Within DFT-r2SCAN, an Zn atom inserted into amorphous GeO$_2$ (charge state 0, averaged over the lowest-energy site in each cell) (remark: not checked against measurements; a learned potential made the glass) is found to have a solution energy (against bulk Zn) of -0.47 eV and a solution energy (against a free Zn atom) of -1.95 eV.

A Si interstitial defect in Ta$_2$AlC (P6$_3$/mmc) was studied in optB86b-vdW on r²SCAN geometries (remark: not checked against measurements), where its solution energy (against bulk Si) equals 1.79 eV.

Within PBEsol on r²SCAN geometries, Bi on the Zr site in ZrC (Fm$\bar{3}$m) (remark: not checked against measurements) is found to have a solution energy (against bulk Bi and bulk Zr) of 7.70 eV.

an Ir atom inserted into amorphous ZnSnO$_3$ (charge +3, Fermi level at the gap centre, ⟨lowest-energy site⟩ averaged over the simulation cells) was studied in r²SCAN+rVV10 on r²SCAN geometries (remark: not checked against measurements; a learned potential made the glass), where its solution energy (against bulk Ir) equals 0.46 eV and its solution energy (against a free Ir atom) equals -7.11 eV.

Within RPBE on r²SCAN geometries, Mn on the Si site in Ni$_3$Si (Pm$\bar{3}$m) (remark: not checked against measurements) is found to have a solution energy (against bulk Mn and bulk Si) of 1.60 eV.

The V_Si–Cl complex in TaSi$_2$ (P6$_2$22) (Cl coordinated by 5 Ta and 7 Si, vacancy formation energy included, Cl referenced to Cl$_2$ gas and removed Si to elemental Si) was studied in r²SCAN+rVV10 on rescaled r²SCAN geometries (remark: not checked against measurements), where its solution energy (without zero-point energy) equals 2.73 eV and its solution energy (with zero-point energy from r2SCAN) equals 2.75 eV.

A B interstitial defect in NbC (Fm$\bar{3}$m) (minimum-energy position, 3 C and 1 Nb around B, α-B (rhombohedral) as the reservoir) was studied in DFT-r2SCAN (remark: not checked against measurements; the defect's cell may have distorted, which slightly raises its energy), where its solution energy (without zero-point energy) equals 3.26 eV.

Bi on the Ta site in TaN (P$\bar{6}$2m) (most favorable crystallographically distinct site) was studied in DFT-r2SCAN (remark: not checked against measurements; may not be converged with the cell's size), where its solution energy (against bulk Bi and bulk Ta) equals 5.55 eV.